[r2SCAN meta-GGA] W₆Ge (#12), spin-unpolarized: formation enthalpy = 0.10 eV per atom